First-principles data

## the reaction CH3CH(CH3)OH* → CH3C(CH3)OH* + H* on Ir(111) precovered with 2.9 CH2CHCH2 per nm², 1.03 nm² cell
RPBE//rev-vdW-DF2 results
remark: the layer rearranges into a higher form than its reference, and a lower one may exist
energy of the transition state relative to the gas-phase reactant: 2.27 eV
energy of the transition state less that on the clean surface, both relative to the gas: 1.29 eV